Simulation summary

| Crystal | Symmetry | Case | Method | Lowest optical phonon frequency at Γ (imaginary shown as negative) [cm⁻¹] |
|---|---|---|---|---|
| tetragonal In2GaF5 | I4mm, #107 | - | r2SCAN+rVV10 | 51.38 |
| tetragonal NiAu3 | P4/mmm, #123 | -4.5% equibiaxial strain in (001), other strain components zero | EAM (force field) | 74.11 |